Calculated properties

| formula | symmetry | case | method | remark | result |
|---|---|---|---|---|---|
| Mg4Rh3Cu | I4/mmm | - | DFT-PBEsol | without LO-TO splitting | top optical phonon 339 cm-1 |
| CoNiAl6 | R3m | neutral vacant Al site (site 1 of 6), 32-atom host supercell | DFT-PBEsol | - | density of states within about 0.4 eV of the Fermi level 0.680 states/eV per atom; spin polarisation near the Fermi level -29.52 %; net spin moment of the cell 5.53 μB; largest spin moment on one atom 1.248 μB |